Crystal; Space group; Method; γ_surf [J/m2]
(103)-oriented Ba2PdH4 surface; No. 139; r2SCAN+rVV10; 0.55